Computed values

r2SCAN meta-GGA predicts that Nb3AlCN3 [Pmm2, no. 25] has a ρ of 7.190 g/cm³, a mean nearest-neighbour distance of 2.122 Å, a cell length a of 3.046 Å, a lattice constant b of 4.358 Å, a lattice parameter c of 6.259 Å and an avg. NN distance at the Al site (6 neighbors) of 2.101 Å.

DFT (PBE) gives NbCo3 [Pm-3m, no. 221] (using the NbRu3 cell parameters) a B0 of 76 GPa.

rev-vdW-DF2 predicts that ZrTi3NbN5 [I4mm] (+2.4% biaxial strain in the (001) plane) has a density of electronic states g(E) within roughly 0.2 eV on either side of the Fermi level of 0.446 states/eV per atom, a strain energy of 22.65 meV/atom and a mean in-plane stress (negative in compression) of 13.57 GPa.

GFN1-xTB (tight binding) gives NbMo3S8 [P-6m2, no. 187] (under biaxial strain of -1.5% in the (0001) plane) (remark: doubtful: it relaxed to a cell whose proportions differ from the given one's by over 8%) a density of electronic states g(E) within roughly 0.4 eV on either side of the Fermi level of 0.223 states/eV per atom, a strain energy of 4.365 meV/atom and a mean in-plane stress (negative in compression) of -2.836 GPa.